## amorphous Si3N4 with 4.3 NH2 and 4.3 NH per nm², reaction N-[C3H7Cl2Si]* + HfCp(NMe2)3 → N-Hf(C5H5)(NMe2)2* + [C3H7Cl2Si]NMe2 (HfCp(NMe2)3 = (cyclopentadienyl)tris(dimethylamido)hafnium) at a full inhibitor layer of trichloro(propyl)silane (bound by Si(nPr)Cl3 + H* → SiC3H7Cl2* + HCl; 2.6 per nm²), 1.16 nm² cell, gas at 10 Pa
transition-state theory on r²SCAN+rVV10 results
remark: not checked against measurements; from a constrained structure, not a true saddle; its edge-sharing tetrahedra may be unusually reactive; one patch of a glass that a learned potential made; the final products' energy is unknown; the slab has a lower form; with estimated vibrations
log10 of the net turnover frequency in s⁻¹ at 150 °C, neglecting competing reactions: -81.8
log10 of the net turnover frequency in s⁻¹ at 250 °C, neglecting competing reactions: -67.0
log10 of the net turnover frequency in s⁻¹ at 350 °C, neglecting competing reactions: -56.9

## non-crystalline SiO<sub>2</sub> with 4.1 surface OH groups per square nanometer, reaction [C2H3O2]* + Ru(EtCp)(NC4H4) → EtCp* + [C2H3O2]Ru(NC4H4) (Ru(EtCp)(NC4H4) = (ethylcyclopentadienyl)(pyrrolyl)ruthenium) at a full inhibitor layer of acetic acid (bound by AcOH + OH* → C2H3O2* + H2O; 3.4 per nm²), less one molecule per cell,, 1.45 nm² cell, gas at 10 Pa
transition-state theory on rev-vdW-DF2//r²SCAN+rVV10 results
remark: not checked against measurements; from a constrained structure, not a true saddle; one patch of a glass that a learned potential made; the slab has a lower form; with estimated vibrations
log10 of the net turnover frequency in s⁻¹ at 150 °C, neglecting competing reactions: -32.0
log10 of the net turnover frequency in s⁻¹ at 250 °C, neglecting competing reactions: -26.3
log10 of the net turnover frequency in s⁻¹ at 350 °C, neglecting competing reactions: -22.4

## clean ruthenium (0001) surface, reaction Ru(EtCp)2 → C14H17Ru* + H* (by C-H scission; Ru(EtCp)2 = bis(ethylcyclopentadienyl)ruthenium) at a full inhibitor layer of butanal (bound by butanal → C4H7O* + ½ H2; 3.8 per nm²), less one molecule per cell,, 1.57 nm² cell, gas at 10 Pa
transition-state theory on r²SCAN+rVV10 results
remark: not checked against measurements; assumes that the H is carried off; the inhibitors move aside, over an unknown barrier; with estimated vibrations
log10 of the net turnover frequency in s⁻¹ at 150 °C, neglecting competing reactions: 4.2
log10 of the net turnover frequency in s⁻¹ at 250 °C, neglecting competing reactions: 4.1
log10 of the net turnover frequency in s⁻¹ at 350 °C, neglecting competing reactions: 4.1

## bare TiN(100), reaction [C5H4N]* + Ru(dmbd)(CO)3 → [C5H4N]Ru(dmbd)(CO)2* + CO (Ru(dmbd)(CO)3 = tricarbonyl(2,3-dimethylbutadiene)ruthenium) at a full inhibitor layer of pyridine (bound by pyridine → C5H4N* + ½ H2; 4.5 per nm²), less one molecule per cell,, 1.78 nm² cell, gas at 10 Pa
transition-state theory on rev-vdW-DF2//r²SCAN+rVV10 results
remark: not checked against measurements; from a constrained structure, not a true saddle; its electronic state is in doubt; the final products' energy is unknown; with estimated vibrations
log10 of the net turnover frequency in s⁻¹ at 150 °C, neglecting competing reactions: -49.4
log10 of the net turnover frequency in s⁻¹ at 250 °C, neglecting competing reactions: -40.5
log10 of the net turnover frequency in s⁻¹ at 350 °C, neglecting competing reactions: -34.4

## bare W(110), reaction Mo(NtBu)2(NMe2)2 → Mo(NtBu)2(NMe2)* + NMe2* (Mo(NtBu)2(NMe2)2 = bis(tert-butylimido)bis(dimethylamido)molybdenum) at a full inhibitor layer of pyridine (bound by pyridine → C5H4N* + ½ H2; 4.7 per nm²), 1.48 nm² cell, gas at 10 Pa
transition-state theory on rev-vdW-DF2//r²SCAN+rVV10 results
remark: not checked against measurements; a structure isn't fully relaxed; from a constrained structure, not a true saddle; the final products' energy is unknown; with estimated vibrations
log10 of the net turnover frequency in s⁻¹ at 150 °C, neglecting competing reactions: -86.5
log10 of the net turnover frequency in s⁻¹ at 250 °C, neglecting competing reactions: -71.2
log10 of the net turnover frequency in s⁻¹ at 350 °C, neglecting competing reactions: -60.8

## non-crystalline Al<sub>2</sub>O<sub>3</sub> with 7.2 surface OH groups per square nanometer, reaction [C6H4N3]* + Mo(CO)6 → [C6H4N3]Mo(CO)5* + CO at a full inhibitor layer of benzotriazole (bound by benzotriazole + OH* → C6H4N3* + H2O; 3.6 per nm²), less one molecule per cell,, 1.11 nm² cell, gas at 10 Pa
transition-state theory on rev-vdW-DF2//r²SCAN+rVV10 results
remark: not checked against measurements; an unconfirmed saddle; one patch of a glass that a learned potential made; the slab has a lower form; with estimated vibrations
log10 of the net turnover frequency in s⁻¹ at 150 °C, neglecting competing reactions: -11.5
log10 of the net turnover frequency in s⁻¹ at 250 °C, neglecting competing reactions: -9.3
log10 of the net turnover frequency in s⁻¹ at 350 °C, neglecting competing reactions: -7.8

## clean copper (111) surface, reaction AlMe2(OiPr) → C5H12AlO* + H* (by C-H scission; AlMe2(OiPr) = isopropoxodimethylaluminium) at a full inhibitor layer of acetylacetone (enol) (bound by Hacac → C5H7O2* + ½ H2; 2.7 per nm²), 1.48 nm² cell, gas at 10 Pa
transition-state theory on optB88-vdW//r²SCAN+rVV10 results
remark: not checked against measurements; the inhibitors move aside, over an unknown barrier; with estimated vibrations
log10 of the net turnover frequency in s⁻¹ at 150 °C, neglecting competing reactions: -13.4
log10 of the net turnover frequency in s⁻¹ at 250 °C, neglecting competing reactions: -8.6
log10 of the net turnover frequency in s⁻¹ at 350 °C, neglecting competing reactions: -7.2

## non-crystalline HfO<sub>2</sub> with 6.7 surface OH groups per square nanometer, reaction [C2H3O2]* + Hf(MeCp)2Me(OMe) → Me* + [C2H3O2]Hf(MeCp)2(OMe)* (Hf(MeCp)2Me(OMe) = methoxo(methyl)bis(methylcyclopentadienyl)hafnium) at a full inhibitor layer of acetic acid (bound by AcOH + OH* → C2H3O2* + H2O; 6.7 per nm²), less one molecule per cell,, 1.19 nm² cell, gas at 10 Pa
transition-state theory on rev-vdW-DF2//r²SCAN+rVV10 results
remark: not checked against measurements; one patch of a glass that a learned potential made; the product can fall back, so it assumes a further step that takes 1 s; with estimated vibrations
log10 of the net turnover frequency in s⁻¹ at 150 °C, neglecting competing reactions: -26.4
log10 of the net turnover frequency in s⁻¹ at 250 °C, neglecting competing reactions: -24.6
log10 of the net turnover frequency in s⁻¹ at 350 °C, neglecting competing reactions: -23.4